With r²SCAN+rVV10, we obtain for GeSiC2 [P-4m2] a calculated Eg of 1.8 eV.